compound & symmetry & method & result \\
\hline
Dy$_{2}$Mn$_{3}$Cu$_{9}$P$_{7}$ & P$\bar{6}$ & r²SCAN & field gradient Vzz (Mn) -1.02 ×10²¹ V/m²; field gradient's asymmetry (Mn) 0.67; quadrupole coupling size (Mn) 8.10 MHz; highest NQR line (Mn) 2.26 MHz \\
LaAuO$_{2}$ & P6$_{3}$/mmc & HSE06 & calculated least direct gap 3.84 eV; calculated band gap with spin-orbit coupling 3.46 eV; calculated least direct gap with spin-orbit coupling 3.48 eV \\
BiPSe$_{4}$ & C2/c & HSE06 & calculated band gap 1.2 eV \\
SrPtAs & P6$_{3}$/mmc & r²SCAN & permittivity at 633 nm (ε1) -7.3; permittivity at 633 nm (ε2) 7.4 \\